According to r²SCAN, RbAcNb₂O₇ (P4/mmm) has a hole mass (in the ab plane) of 1.5 m_e.
According to r2SCAN+rVV10, C₁₇H₁₈N₄S (P1̄) has a hole mass (at 15° from [1−1−1]) of 7.8 m_e, a hole mass (at 30° from [110]) of 18 m_e and a hole mass (at 6° from [1−11]) of 29 m_e.
At the r²SCAN level, CsCaHfF₇ (Cmcm) shows a hole mass (along b) of 8.6 m_e and a hole mass (along a) of 15 m_e.
At the r2SCAN+U level, TiTaVO6 (P42nm) shows a hole mass (in the ab plane) of 8.6 m_e and a hole mass (along c) of 23 m_e.
At the r²SCAN level, KSb(NO₃)F₃ (Pbca) shows a hole mass (along c) of 2.6 m_e and a hole mass (along a) of 2.8 m_e.
According to r2SCAN+U, BeVSi₂O₆ (C2/c) has a hole mass (at 12° from a) of 45 m_e and a hole mass (along b) of 48 m_e.
According to r²SCAN, MgRhPuO₆ (P3̄1c) has a hole mass (in the ab plane) of 2.2 m_e and a hole mass (along c) of 40 m_e.
According to r²SCAN, SrTiGe₂O₇ (C2) has a hole mass (at 11° from [10−1]) of 1.7 m_e, a hole mass (at 11° from [101]) of 4.8 m_e and a hole mass (along b) of 8.9 m_e.
According to r²SCAN, CuMg₂V₂O₈ (P2₁/c) has a hole mass (at 12° from [10−1]) of 2.6 m_e, a hole mass (at 8° from [101]) of 5.8 m_e and a hole mass (along b) of 37 m_e.
According to r2SCAN+rVV10, C9H14N4NiS4 (P-1) has a hole mass (along a) of 2.7 m_e and a hole mass (at 14° from the normal to the ab plane) of 43 m_e.
According to r2SCAN+rVV10, C₂H₈NNaO₆P₂ (P1̄) has a hole mass (at 5° from a) of 2.0 m_e, a hole mass (at 16° from [01−1]) of 2.9 m_e and a hole mass (at 17° from [111]) of 16 m_e.
According to r²SCAN, Sr₂CmO₄ (Pbam) has a hole mass (along c) of 2.0 m_e and a hole mass (along a) of 2.9 m_e.
According to r2SCAN+U+rVV10, MnV₅Cl₁₂ (C2/m) has a hole mass (along a) of 3.3 m_e and a hole mass (along b) of 3.8 m_e.
At the r²SCAN level, RbCr₂PaO₈ (C2/m) shows a hole mass (along b) of 1.4 m_e, a hole mass (normal to the bc plane) of 2.2 m_e and a hole mass (along c) of 32 m_e.
According to r²SCAN, alumotantite (aluminum tantalate) has a hole mass (along a) of 1.2 m_e, a hole mass (along c) of 1.7 m_e and a hole mass (along b) of 4.8 m_e.
According to r2SCAN+U, CaNi₂(AsO₄)₂ (R3̄) has a hole mass (in the ab plane) of 9.8 m_e and a hole mass (along c) of 6.6 m_e.
At the r²SCAN level, Cs₂CdF₄ (I4/mmm) shows a hole mass (in the ab plane) of 1.7 m_e.
At the r²SCAN level, CaSiF6 (R-3) shows a hole mass (along c) of 35 m_e.
According to r²SCAN, LiAgS (Cmme) has a hole mass (along a) of 0.36 m_e, a hole mass (along c) of 0.66 m_e and a hole mass (along b) of 0.75 m_e.
According to r2SCAN+U, BiCoVO₅ (P1̄) has a hole mass (at 15° from [1−11]) of 2.4 m_e, a hole mass (at 11° from [111]) of 3.6 m_e and a hole mass (at 14° from [10−1]) of 7.4 m_e.
According to r2SCAN+rVV10, KBiSn₂Br₈ (P2/m) has a hole mass (at 9° from [10−1]) of 0.50 m_e, a hole mass (along b) of 0.67 m_e and a hole mass (at 12° from [101]) of 0.96 m_e.
At the r2SCAN+U level, CaCoP₄O₁₂ (C2/c) shows a hole mass (at 2° from c) of 38 m_e and a hole mass (along b) of 39 m_e.
According to r²SCAN, YSc3(BO3)4 (P-1) has a hole mass (at 11° from [011]) of 2.5 m_e, a hole mass (at 11° from the normal to the bc plane) of 2.6 m_e and a hole mass (at 11° from [01−1]) of 4.2 m_e.
According to r²SCAN, LaCuO₃ (R3̄c) has a hole mass (in the ab plane) of 0.58 m_e and a hole mass (along c) of 0.68 m_e.
According to r²SCAN, La2AmO5 (C2/c) has a hole mass (at 17° from c) of 5.2 m_e, a hole mass (at 17° from the normal to the bc plane) of 19 m_e and a hole mass (along b) of 25 m_e.
At the r2SCAN+rVV10 level, K₂CeHgS₄ (P2/m) shows a hole mass (along b) of 0.50 m_e, a hole mass (at 13° from [101]) of 3.6 m_e and a hole mass (at 8° from [10−1]) of 16 m_e.
At the r2SCAN+rVV10 level, Sr₂GeSe₂S₂ (P2₁/m) shows a hole mass (along b) of 0.33 m_e, a hole mass (at 5° from the normal to the ab plane) of 1.4 m_e and a hole mass (at 5° from a) of 1.6 m_e.
According to r2SCAN+U, PaUO₄ (I4₁/amd) has a hole mass (in the ab plane) of 6.5 m_e and a hole mass (along c) of 9.8 m_e.
According to r²SCAN, AcGa₃(BO₃)₄ (R32) has a hole mass (in the ab plane) of 2.7 m_e and a hole mass (along c) of 17 m_e.
According to r2SCAN+rVV10, NaMgInBr₆ (P3̄1c) has a hole mass (in the ab plane) of 12 m_e and a hole mass (along c) of 1.7 m_e.
According to r²SCAN, Sr₂Sn(OH)₈ (P2₁/c) has a hole mass (along c) of 5.8 m_e, a hole mass (along b) of 8.8 m_e and a hole mass (normal to the bc plane) of 20 m_e.
At the r2SCAN+U level, rutile nickel fluoride shows a hole mass (in the ab plane) of 3.0 m_e and a hole mass (along c) of 1.8 m_e.